{"compound": "IrRhSi2", "space_group": "P2_1/m", "system": "(1,1) superlattice", "method": "r2SCAN", "mean distance from Ir to its 6 nearest neighbours [Å]": 2.468, "mean distance from Rh to its 6 nearest neighbours [Å]": 2.457}